compound	symmetry	case	theory	remark	Voronoi atomic spin population ρ [electrons]
Si-I	-	Be substitutional (BeSi), charge -1, spin 1/2, about C3v symmetry, nucleus: Si with 3 Si at 2.36 Å and 1 Be at 2.37 Å, with the most spin	r²SCAN on HSE06 geometries	probably depends on the cell's size	0.160
4H-SiC	P6$_3$mc	Si vacancy defect complexed with Ti substituting for Si (VSi–TiSi), 4H polytype, charge -2, spin 1, on the hexagonal site of Si and the quasi-cubic site of Si, about Cs symmetry, nucleus: Si with 4 C at 1.83 to 1.91 Å, 1.83 Å from the atom with the most spin, mean of 2 alike, the highest in isotropic coupling's size of 3 such	PBEsol on HSE06 geometries	-	0.008